First-principles data

With HSE, we obtain for Mg2Fe3P (R-3m, No. 166) (remark: not the ground state) a density of electronic states g(E) within roughly 0.4 eV on either side of the Fermi level of 0.429 states/eV per atom, a near-EF spin polarization of -35.19 % and a highest spin moment of any atom of 2.929 μ_B.
Calculations on the (11-20) face of Zn4SSe2Te (R3m, No. 160) (4.0 Å film) with vdW-DF3-opt2 (remark: doubtful: it includes the strain energy of another functional's geometry) yield a surface energy of 0.36 J/m2.
Calculations on the (010) face of Ta6W5Mo (Immm, No. 71) (6.8 Å film) with HISS yield a calculated bandgap of 0.00 eV.
Calculations on an isolated sheet of neptunium triiodide (Cmcm, No. 63) (3 layers) with rVV10+SOC yield an IP of 4.87 eV.
Calculations on N_{O} in modified-fluorite ruthenium dioxide (1 in 32) with MACE-MPA-0 (machine-learned potential) yield a substitutional energy of 2.79 eV.
Calculations on Hg_{Al} (site 3 of 3) in FeCo6Al5 (C2/m, No. 12) (1 in 15) with r²SCAN yield a cell parameter a of 4.030 Å, a unit-cell parameter b of 12.11 Å, a c lattice constant of 5.708 Å, a doped-site bond distance d_avg, averaged over the 8 nearest neighbours of 2.540 Å and a change in cell volume per atom of 2.503 %.
With r2SCAN+D3(BJ)-ATM, we obtain for NaIn3 (Pm-3m) (remark: doubtful) a density of electronic states g(E) within roughly 0.4 eV on either side of the Fermi level of 0.366 states/eV per atom.
Calculations on H substituting for O (site 1 of 6) in TaNbO5 (C2) (1 in 20) with HSE (remark: doubtful: it includes the strain energy of another functional's geometry) yield a substitutional energy of 4.80 eV.
Calculations on Ti2Pt2Pd (P4/mbm, No. 127) with EAM (force field) yield a B0 of 136 GPa.
Calculations on Fe2Ir2O7 (Fd-3m, No. 227) with PET-OMat-S (machine-learned potential) (remark: not the ground state) yield a Poisson's ratio (Voigt–Reuss–Hill average) of 0.306, a vL (polycrystal) of 5.968 km/s, a vt (polycrystal) of 3.154 km/s and a Debye temperature ΘD from the average sound velocity of 476.0 K.
With PET-OMAD-S (machine-learned potential), we obtain for Nb4InB2P (P-6m2, No. 187) a B0 of 157 GPa.
Calculations on the (001) face of KAuS3 (C2/c, No. 15) (10.3 Å film) with AM05 (remark: doubtful: it includes the strain energy of another functional's geometry) yield a surface energy of 0.08 J/m2.